tetragonal AlCu (No. 123), neutral Cu vacancy defect, 32-atom cell, Al-rich growth conditions | PBEsol (remark: doubtful: it includes the strain energy of another functional's geometry) | defect formation energy 0.01 eV
cubic HfSiO$_4$ (No. 216), Bi substitutional on Hf, substitution level 1/4 | PBE | total spin moment per cell 1 μB | maximum spin magnetic moment on a single atom 0.144 μB
monoclinic SbBr$_3$ (No. 12), two-dimensional structure, 2 monolayers | PBEsol+D3(BJ) | computed energy gap 2.30 eV
cubic TiNbCo$_4$ (No. 216), Ru substitutional on Co, substitution level 1/16 | r2SCAN+rVV10 (remark: doubtful) | total spin moment per cell 20.22 μB
(11-20) rhombohedral Cd$_2$SSe surface (No. 160), slab thickness = 6.3 Å | PBE+D3(BJ) | valence band maximum below the vacuum level 5.73 eV
trigonal GaAl$_5$N$_6$ (No. 156), neutral Al-on-Ga antisite defect, 48-site supercell, all Δμ = 0 relative to the elemental phases | PBE (remark: doubtful: it includes the strain energy of another functional's geometry) | defect formation energy -2.05 eV
(11-20) trigonal PdTeSe surface (No. 156), slab thickness = 9.8 Å | rev-vdW-DF2 | density of electronic states g(E) within roughly 0.2 eV on either side of the Fermi level 0.347 states/eV per atom
ferruccite (NaBF$_4$), (001) surface plane, slab thickness = 3.4 Å | PBE | conduction band minimum below the vacuum level 1.55 eV